DFT (r2SCAN) run on PtRh4La2B4 (Fmmm, no. 69) finished: resistivity–mean free path product along the worst axis = 27.5 ×10⁻¹⁶ Ω m²
r²SCAN+U run on Re2NiSr4O12 (R-3m, no. 166) finished: EFG tensor eigenvalue Vzz for Ni = -0.109 ×10²¹ V/m², asymmetry parameter of the electric field gradient at Ni = 0.00, magnitude of e²qQ/h at the Ni site = 0.429 MHz, highest pure quadrupole resonance frequency of nickel = 0.214 MHz, EFG tensor eigenvalue Vzz for Re = 3.79 ×10²¹ V/m², asymmetry parameter of the electric field gradient at Re = 0.00
r²SCAN+U run on CsSrPuCl6 (P-31c) finished: Cs 5p orbital occupancy per atom = 6.0, occupied Cs 5p band center relative to the valence band maximum = -7.42 eV, Pu 6d orbital occupancy per atom = 1.8, Pu 5f orbital occupancy per atom = 5.2, occupied Pu 5f band center relative to the valence band maximum = -0.55 eV, Cl 3p orbital occupancy per atom = 5.6
DFT (r2SCAN) run on GaNi6Ta (P4/mmm, no. 123) finished: stiffness coefficient c11 = 326 GPa, stiffness coefficient c12 = 171 GPa, stiffness coefficient c13 = 176 GPa, stiffness coefficient c33 = 306 GPa, stiffness coefficient c44 = 141 GPa, stiffness coefficient c66 = 137 GPa
r²SCAN+rVV10 run on Sr3Ba3As4P2 (P-62m, no. 189) finished: effective mass of electrons = 0.31 m₀
r²SCAN+rVV10 run on (C4H4N2)(C4H4O4) (P-1, no. 2) finished: mean Bader charge on carbon atoms = 0.69 e, mean Bader charge on hydrogen atoms = 0.26 e, mean Bader charge on oxygen atoms = -1.23 e, mean Bader charge on nitrogen atoms = -1.30 e
r²SCAN+rVV10 run on Pd3Ta4Te16 (C2/m, no. 12) finished: stiffness coefficient c44 = 19.3 GPa, stiffness coefficient c55 = 25.0 GPa, stiffness coefficient c66 = 31.6 GPa, stiffness coefficient c15 = -19.6 GPa, stiffness coefficient c25 = -9.4 GPa, stiffness coefficient c35 = -10.5 GPa
r²SCAN+rVV10 run on C13H10CuN2O6 (P-1, no. 2) finished: E_hull = 223 meV per atom, atomisation energy per atom = 5.20 eV/atom, density = 2.02 g/cm3